Calculated properties

PBE+D3(BJ) predicts that a sheet of 1T-Nb2CS2 (space group P-3m1) (2 layers thick) has an energy of cleavage of 0.62 J m⁻².

r²SCAN gives a (110)-oriented WMoN2 surface (space group Pmm2) (d_slab = 5.0 Å) a specific surface energy of 1.92 J m⁻².

When SiO2 (amorphous) is measured, the ionisation energy is 9.4 eV. r²SCAN gives the (110) surface plane of orthorhombic tridymite (SiO2) (space group C2221) (d_slab = 4.3 Å) a VBM depth below vacuum of 8.79 eV.

LDA gives Ti_{Sb} (site 2 of 3) in a sheet of BiSb3Se2Te4 (sublattice concentration 1/6) (remark: doubtful: the moment doesn't fit the electron count, so bands are partly filled on this k-mesh) a total spin magnetic moment of the cell of 0.778 μ_B and a largest single-site spin moment (m_max) of 0.493 μ_B.

GGA-PBEsol gives a neutral O interstitial in TiAl2 (space group Cmmm) (36-atom cell) a density of states N(E) averaged over approximately EF ± 0.4 eV of 0.489 states/eV per atom.

PBEsol+D3(BJ) gives neutral Cu_{i} in Sn2GeSSe5 (space group P1) (pure-element reservoirs, 36-atom supercell) (remark: doubtful: it includes the strain energy of another functional's geometry) a defect formation enthalpy ΔHf of -0.27 eV.

r²SCAN gives a sheet of ScSbSeTe2 (remark: doubtful) a VBM depth below vacuum of 4.34 eV.

HSE06@PBE predicts that PbCdBr4 (space group P2/m) has a calculated smallest direct gap of 3.936 eV.

r²SCAN gives neutral V_{Nb} in Nb3S4 (space group P63/m) (S-rich environment, 28 atoms per supercell) a defect formation enthalpy ΔHf of -0.71 eV.

Experiment gives SnO2 (P42/mnm) an electron affinity of 4.8 eV. GGA-PBE predicts that a (100)-oriented rutile SnO2 surface (space group P42/mnm) (d_slab = 9.7 Å) has a conduction band minimum below the vacuum level of 6.51 eV.

r²SCAN gives the (100) surface of LaPd2Ge2 (space group I4/mmm) (6.5 Å film) a density of states N(E) averaged over approximately EF ± 0.2 eV of 0.824 states/eV per atom.

LDA predicts that TaWSSe3 (space group P3m1) (remark: doubtful) has a density of states N(E) averaged over approximately EF ± 0.4 eV of 0.384 states/eV per atom.

GGA-PBEsol gives a (11-20)-oriented Zn2SSe surface (space group P3m1) (d_slab = 7.8 Å) a specific surface energy of 0.39 J m⁻².

GGA-PBEsol gives a (110)-oriented zinc-blende GaSb surface (d_slab = 8.6 Å) a mean nearest-neighbor separation of 2.638 Å, a slab thickness d between the centres of the outermost atoms of 7.078 Å and a shortest interatomic distance of 2.627 Å.

r²SCAN gives Na4Ag4SeSTe2 (space group I4mm) a calculated largest energy gap near the Fermi level of 0.648 eV and a calculated energy separation between the highest filled and lowest empty states of 0.648 eV.

r²SCAN predicts that Nb substituting for Ru in RuO2 (space group P42/mnm) (1 in 8) has an a-axis length of 4.544 Å, a c of 3.090 Å, a mean distance between the dopant and its 6 nearest neighbours of 1.985 Å and a lattice volume change on a per-atom basis of 2.009 %.

HSE06@PBE predicts that a (11-20)-oriented MgZnTe2 surface (space group P3m1) (d_slab = 4.4 Å) has a conduction band minimum below the vacuum level of 2.72 eV.

HSEsol gives the (010) surface of NaAgH2F4 (space group C2/m) (3.5 Å film) a conduction band minimum below the vacuum level of 2.44 eV.

GGA-PBEsol gives a (11-20)-oriented MgCdZn2S4 surface (space group P3m1) (d_slab = 5.9 Å) a VBM depth below vacuum of 6.12 eV.

optB88-vdW gives the (001) surface of KVSe2 (space group C2/c) (7.8 Å film) a conduction band minimum below the vacuum level of 4.01 eV.

GGA-PBE gives Sb_{Ge} in GeSi3O8 (space group Immm) (sublattice concentration 1/4) (remark: doubtful) a substitutional energy of 4.21 eV.

LDA predicts that CuAg4Al (space group Pm) has a volume of 15.2 Å^3/atom.

rev-vdW-DF2 gives a sheet of WMoTe4 (space group C2/m) (2 layers thick) a VBM depth below vacuum of 4.97 eV.

rev-vdW-DF2 predicts that a sheet of SnGeSeTe (space group Pmc21) (2 layers thick) has a mean nearest-neighbor separation of 2.718 Å, a geometric thickness (center to center of the outermost atoms) of 8.614 Å and a mean interlayer distance of 5.703 Å.

optB86b-vdW gives P_{Se} (next to 3 Zr) in ZrMoSe4 (space group P-6m2) (sublattice concentration 1/16) a density of states N(E) averaged over approximately EF ± 0.4 eV of 0.242 states/eV per atom.

GGA-PBEsol predicts that S_{P} (next to 6 Nb) in TaNb3AsP3 (space group Pmm2) (S doping level: 16.7%) (remark: doubtful: the average over energy may be far from the value at the Fermi level itself, and can even change the other way) has a density of states N(E) averaged over approximately EF ± 0.4 eV of 0.290 states/eV per atom.

PBEsol+D3 gives Br_{Se} (site 1 of 2) in Zn2SeTe (space group P2) (sublattice concentration 1/6) (remark: doubtful: it includes the strain energy of another functional's geometry) a substitutional energy of 0.77 eV.

RPBE gives Pb_{In} (site 3 of 4) in In4GaSb5 (space group Cm) (sublattice concentration 1/12) (remark: doubtful) a density of states N(E) averaged over approximately EF ± 0.4 eV of 0.110 states/eV per atom.

SevenNet-0 (machine-learned potential) predicts that SnGe2C3 (space group P3m1) has a volume of 13.7 Å^3/atom.

LDA predicts that Sb_{Zn} in Cd2ZnTe3 (space group Cm) (sublattice concentration 1/5) (remark: doubtful: it includes the strain energy of another functional's geometry) has a substitutional energy of 2.40 eV.

r²SCAN gives W_{Nb} (6-fold site) in Ti2NbAlC2 (space group P3m1) (sublattice concentration 1/8) (remark: doubtful: it includes the strain energy of another functional's geometry) a substitutional energy of 1.11 eV.

HSE06@PBE predicts that Ga_{Hg} in a sheet of HgSO4 (sublattice concentration 1/4) has a calculated energy separation between the highest filled and lowest empty states of 1.430 eV, a total spin magnetic moment of the cell of 1 μ_B and a largest single-site spin moment (m_max) of 0.401 μ_B.